First-principles data

Within PBEsol + non-self-consistent spin-orbit coupling on rescaled r2SCAN geometries, a free-standing 0.78 nm thick (001) film of MoSi2 (I4/mmm) (6 atomic layers, both faces Si-terminated and cut 1.29 Å above the next Mo layer) is found to have a N(E_F) of 0.404 states/(eV atom).
A freestanding (110) thin film (t = 1.82 nm) of cubic nickel monoaluminide (NiAl) (Pm3̄m, No. 221) (9-layer slab) was studied in PBEsol on rescaled r2SCAN geometries, where its N(E_F) equals 0.443 states/(eV atom).
Within PBEsol, random substitution of silicon by phosphorus in orthorhombic nickel monosilicide (NiSi) (Pnma, No. 62) (concentration 12% on the silicon sublattice, 6.2 per 100 sites overall) is found to have a N(E_F) of 0.32 states/(eV atom).
Within PBEsol + non-self-consistent spin-orbit coupling on rescaled r2SCAN geometries, a freestanding (100) thin film (t = 1.16 nm) of cubic iridium (Ir) (Fm3̄m, No. 225) (slab of 6 atomic layers, ordered N adlayer (6.7 atoms/nm²) on the top surface) is found to have a N(E_F) per atom of the conductor of 1.17 states/(eV atom).